Calculated properties

Compound & Symmetry & Method & Remark & E$_{form}$ [eV per atom] \\
\hline
Ru$_9$O$_{10}$ & P-1 & hybrid DFT (HSE06) & doubtful: it includes the strain energy of another functional's geometry & -0.3 \\
Hf6Ga2C & P4/mmm & rSCAN & doubtful: it includes the strain energy of another functional's geometry & -0.4 \\
MgZrO3 & R-3 & DFT-PBEsol & - & -3.2 \\
Ba$_4$CuPdSi$_6$ & Fmm2 & DFT (r2SCAN) & - & -0.6 \\
InAl2B2Sb4As & Imm2 & optPBE-vdW & doubtful: it includes the strain energy of another functional's geometry & 0.1 \\
Mn$_3$PbGe$_2$ & P6/mmm & SevenNet-0 (machine-learned potential) & - & 0.0 \\
ScHf2NbO8 & I-4m2 & DFT (r2SCAN) & - & -3.4 \\
HfMo$_2$Se$_2$Te$_4$ & P3m1 & PET-OMAD-S (machine-learned potential) & doubtful: it includes the strain energy of another functional's geometry & -0.6 \\
RuIrNi$_3$Al$_5$ & P4mm & DFT (r2SCAN) & - & -0.8 \\
CdMnSe$_2$ & R3m & DFT-PBEsol & not the ground state & -0.4 \\
TlAgMnSnCl6 & R3 & MACE-MPA-0 (machine-learned potential) & - & -1.0 \\
MgTiN$_2$ & I-42d & DFT (LDA) & - & -1.5 \\
LaAsS & Pnma & vdW-DF-C09 & doubtful: it includes the strain energy of another functional's geometry & -1.9 \\
PbSeS & P4/mbm & DFT (LDA) & doubtful: it includes the strain energy of another functional's geometry & -0.3 \\
LaZr2Ru2 & I4/mmm & PET-OMat-S (machine-learned potential) & - & -0.3 \\
CoAuPd$_4$Sn$_6$ & P-3m1 & DFT-PBEsol & - & -0.4 \\
ordered In$_{0.5}$Ga$_{0.5}$P$_{0.25}$Sb$_{0.75}$ & P4mm & DFT-PBEsol & - & 0.1 \\
NbAg4 & I4/m & r2SCAN-L & - & 0.3 \\
InSO3H & P-1, triclinic & DFT (r2SCAN) & - & -1.1 \\
TiSn$_2$Pt$_2$S$_{10}$ & P3m1 & PET-OMAD-S (machine-learned potential) & doubtful: it includes the strain energy of another functional's geometry & -0.6 \\
Hf3Zr2N5 & C2/m & DFT (r2SCAN) & - & -2.0 \\
barium aluminum tantalate (Ba$_2$AlTaO$_6$) & Fm-3m & hybrid DFT (HSE06) & - & -3.1 \\
CsV$_2$S$_2$O & P4/mmm & DFT-PBEsol & - & -1.5 \\
Ta3Ti3Ir2 & R32 & OFR2 & doubtful: it includes the strain energy of another functional's geometry & -0.6 \\
CuGaSeTe & R3m & PET-OMat-S (machine-learned potential) & - & -0.3 \\
TlTaF6 & R-3 & hybrid DFT (HSE06) & doubtful: it relaxed to a cell whose proportions differ from the given one's by over 8% & -3.1 \\
TaNbPt & Fmmm & DFT (LDA) & doubtful: it includes the strain energy of another functional's geometry & -0.4 \\
Ni$_2$AlB$_2$ & Cmmm & hybrid DFT (HSE06) & doubtful: it includes the strain energy of another functional's geometry & -0.3 \\
Zr$_2$SnSe$_6$ & C2/m & BEEF-vdW & - & -1.0 \\
lanthanum yttriate (LaYO$_3$) & Imma & WC & doubtful: it includes the strain energy of another functional's geometry & -3.6 \\
CdAl2Te4 & P-42m & DFT (r2SCAN) & - & -0.6 \\
BiSeO & I4/mmm & MACE-MPA-0 (machine-learned potential) & - & -0.9 \\